DFT results

| crystal | space group | system | measured | theory | remark | result |
|---|---|---|---|---|---|---|
| Cl₈CsRb₃ | Cm | - | - | GGA-PBEsol | - | Voigt–Reuss–Hill shear modulus 3.62 GPa; isotropic Young's modulus in the Voigt–Reuss–Hill (VRH) scheme 9.93 GPa; Poisson's ratio from the Hill-averaged bulk and shear moduli 0.369; v_L (polycrystal) 2.576 km/s; S-wave velocity of the polycrystalline material 1.172 km/s |
| Ag₅F₂NaPo₂ | I4/mmm | - | - | PBEsol+SOC | doubtful: it includes the strain energy of another functional's geometry | ΔE_f -0.39 eV atom⁻¹ |
| C₂NbVW₂ | Pm | - | - | r2SCAN+rVV10 | - | D(E) averaged from about 0.2 eV below to about 0.2 eV above E_F 0.425 states/eV per atom |
| Y2Cu3In | Cm | - | - | MACE-MPA-0 (machine-learned potential) | - | lowest zone-centre optic mode frequency (negative when imaginary) 76.74 cm⁻¹ |
| HfCuAl2 | C2/m | - | - | r2SCAN+SOC | - | calculated energy band gap 0.00 eV |
| AuLaO₂ | R3̄m | (0001) biaxial strain, ε = +1% | - | r²SCAN | - | average volume per atom 19.6 Å³/atom |
| CuAu-ordered CuInS₂ | P4̄m2 | +3% biaxial (110) strain at constant perpendicular cell length | - | SevenNet-l3i5+D3(BJ) (machine-learned potential) | - | lowest zone-centre optic mode frequency (negative when imaginary) 64.74 cm⁻¹ |
| Cu₂InTa | Fm3̄m | with the lattice vectors of TaOs₂In | - | MACE-MPA-0 (machine-learned potential) | without LO-TO splitting | highest phonon wavenumber at q = 0 (without LO–TO splitting) 158 cm⁻¹ |
| Pb₃S₄Sn | C2/m | - | - | LDA | - | ΔE_f -0.61 eV atom⁻¹ |
| KCuO | I4/mmm | +1.5% biaxial strain in the (001) plane | - | DD-r2SCANH | - | calculated energy band gap 3.97 eV |
| Al₂AuCuS₄ | I4̄ | - | - | HSE | - | calculated E_g (direct) 2.527 eV |
| AlHSe₂ | Cm | - | - | PET-OMAD-S (machine-learned potential) | - | average volume per atom 19.1 Å³/atom |
| ZrHf2SSe5 | P3m1 | - | - | HISS | - | calculated E_g (direct) 2.254 eV |
| Al₂BaTe₄ | I422 | - | - | GGA-PBEsol | - | calculated energy band gap 1.38 eV |
| CaGeRh₃Si | P6̄m2 | - | - | HSE | - | average volume per atom 16.5 Å³/atom |
| Cd₂O₆PY | R3̄ | - | - | r²SCAN | without LO-TO splitting | highest phonon wavenumber at q = 0 (without LO–TO splitting) 802 cm⁻¹ |
| Mg₃O₄Zn | C2/m | (010) biaxial strain, ε = +1.6% | - | SCAN0 | - | calculated E_g (direct) 6.528 eV |
| Au₂CsO₄Rb | Amm2 | - | - | GGA-PBEsol | - | ε_s 6.7 |
| AgAl₆IrTi | P4mm | with the lattice vectors of TiIrCuAl₆ | - | HISS | - | calculated energy band gap 0.00 eV |
| CuOSc₂ | R3m | (0001) biaxial strain, ε = +1.5% | - | WC | - | D(E) averaged from about 0.2 eV below to about 0.2 eV above E_F 0.742 states/eV per atom; ⟨v_F⟩ 2.309 10⁵ m/s |
| AgIn₃Sb₂Te₂ | P4̄m2 | - | - | GAM | without LO-TO splitting | highest phonon wavenumber at q = 0 (without LO–TO splitting) 161 cm⁻¹ |
| GaO₄V | C2/m | - | - | GGA-PBEsol | - | lowest zone-centre optic mode frequency (negative when imaginary) 86.37 cm⁻¹; average ε_∞ 5.628; average κ_L at room temperature 4.649 W/(m K); directionally averaged lattice thermal conductivity at room temperature without isotope scattering 4.654 W/(m K); mean long-wavelength refractive index 2.372 |
| AlAsGa₂P₂ | Imm2 | (010) biaxial strain, ε = +3% | - | r²SCAN | - | lattice parameter a 4.026 Å; cell parameter along the b axis 11.56 Å; cell parameter along the c axis 5.692 Å; ρ 3.803 g cm⁻³; nearest-neighbor distance averaged over all atoms 2.397 Å; min. As–1NN distance 2.470 Å |
| CaLa | P3̄m1 | - | - | r2SCAN-L | - | ΔE_f 0.03 eV atom⁻¹ |
| AlRbTe₂ | C2/c | - | - | GGA-PBEsol | - | ΔE_f -0.76 eV atom⁻¹ |
| HfSi₄Ti₂W | Pm | - | - | r2SCAN+SOC | - | D(E) averaged from about 0.2 eV below to about 0.2 eV above E_F 0.475 states/eV per atom |
| Zr3AuGa5 | P-62m | - | - | vdW-DF-cx | doubtful: it includes the strain energy of another functional's geometry | ΔE_f -0.52 eV atom⁻¹ |
| Mg₂O₄Sn | Imma | - | Mg2O4Sn (spinel, Fd-3m): density 4.864 g/cm³ (X-ray density) | HSE | - | ρ 4.813 g cm⁻³; nearest-neighbor distance averaged over all atoms 1.989 Å; lattice parameter a 6.036 Å; cell parameter along the b axis 12.31 Å; cell parameter along the c axis 8.592 Å; average distance from the Sn site to its 4 nearest neighbors 1.954 Å |
| Ca₄Pt | Pm3̄m | - | - | r²SCAN | without LO-TO splitting | highest phonon wavenumber at q = 0 (without LO–TO splitting) 216 cm⁻¹ |
| In₂IrLi | Fm3̄m | with the lattice vectors of IrRhIn₂ | - | r²SCAN | - | D(E) averaged from about 0.2 eV below to about 0.2 eV above E_F 0.340 states/eV per atom; ⟨v_F⟩ 9.567 10⁵ m/s; Drude ħω_p (rms average over x, y and z) 7.184 eV; direction-averaged resistivity scaling figure of merit (ρ_0λ) 9.579 10⁻¹⁶ Ω m² |
| NNi₂Si₂Sr | I4/mmm | +3% [100] uniaxial strain | - | MACE-MPA-0 (machine-learned potential) | - | average volume per atom 15.2 Å³/atom |
| La4Ga4O4Se3S5 | Pm | - | - | GGA-PBEsol | - | effective mass of electrons 0.71 m₀ |